Computed values

InGaSSe2 (Cc) by DFT-LDA -> mean electron mass 0.21 electron masses
rhombohedral Al1 Li2 Zn3 (No. 166) by HSE -> calculated band gap 0.00 eV
CsKNa2Te2 (P4mm) by MS0 -> energy of formation -1.11 eV per atom
monoclinic Cd2 Hg2 Mg1 S6 Zn1 (No. 8) by r2SCAN+D4 -> volume 23.8 Å³ per atom
CaCdSn2O6 (Imm2) by r2SCAN+D3(BJ) (remark: doubtful) -> hole mass (harmonic mean over directions) 1.972 m_e
hexagonal Mo1 Se4 Ti1 (No. 187) by r2SCAN+rVV10 -> density of states within about 0.2 eV of the Fermi level 0.229 states/eV per atom
tetragonal ordered Cd₀.₅Hg₀.₅S (No. 115), external pressure of 8 GPa by PET-OMAD-S (machine-learned potential) -> volume 22.5 Å³ per atom
trigonal Mg2 Pb2 S1 Se3 (No. 156), at the lattice parameters of Mg₂Cd₂SSe₃ by GGA-PBEsol -> calculated smallest direct gap 1.524 eV
orthorhombic As2 Li1 Ni2 (No. 69) by GGA-PBEsol -> density of states within about 0.4 eV of the Fermi level 0.570 states/eV per atom, highest zone-centre vibration of the computed cell 282.8 cm⁻¹
trigonal Pb5 S4 Se2 Sn1 (No. 164), ε_biax = +2.4% in the (112̄0) plane by r2SCAN+rVV10 -> volume 27.6 Å³ per atom
ZrNb3Al2C2 (P3m1) by r2SCAN+rVV10 -> volume 15.2 Å³ per atom
tetragonal sodium aluminate (No. 122), at the lattice parameters of NaGaO₂ by HSE (remark: without LO-TO splitting) -> top optical phonon 791 cm⁻¹
monoclinic Br1 Te1 Tl3 (No. 12), ε_biax = -1.5% in the (100) plane by HSEsol -> calculated band gap 0.89 eV
TiMoS2Se2 (P-6m2) by r2SCAN+rVV10+SOC -> density of states within about 0.2 eV of the Fermi level 0.390 states/eV per atom
Rb2La2SSe3 (P3m1) by evGW0@r2SCAN -> calculated smallest direct gap 4.129 eV
tetragonal Ag1 Cu1 Zn1 (No. 107) by HSE (remark: without LO-TO splitting) -> top optical phonon 177 cm⁻¹
CuSiO3 (R-3) by PET-OMat-S (machine-learned potential) -> volume 9.2 Å³ per atom
monoclinic Cl6 F1 H2 La3 (No. 8) by BLYP+D3 -> volume 23.2 Å³ per atom
Ga5NAs4 (Imm2) by TM -> density of states within about 0.2 eV of the Fermi level 0.018 states/eV per atom
trigonal As2 Mg1 Zn2 (No. 164) by r2SCAN50 -> calculated smallest direct gap 3.813 eV
RbScZnBr4Cl2 (C2) by r²SCAN -> volume 32.7 Å³ per atom
orthorhombic S2 Se1 Y2 (No. 71), +6.75% shear, axes [010] and [100] by r²SCAN -> energy relative to the unstrained cell 11.36 meV/atom, shear stress 1.952 GPa
SnGe (R-3m), +1% biaxial strain in the (0001) plane by r²SCAN -> density of states within about 0.2 eV of the Fermi level 0.141 states/eV per atom, energy relative to the unstrained cell 1.598 meV/atom, mean in-plane stress, positive in tension 0.990 GPa
tetragonal ordered Mg₀.₈Hg₀.₂O (No. 87) by mBEEF (remark: doubtful) -> hole mass (harmonic mean over directions) 1.886 m_e